Simulation summary

## Co2FeMn (space group No. 119)
DFT-PBE results
remark: not the ground state
magnetic moment: 0.97 μB/atom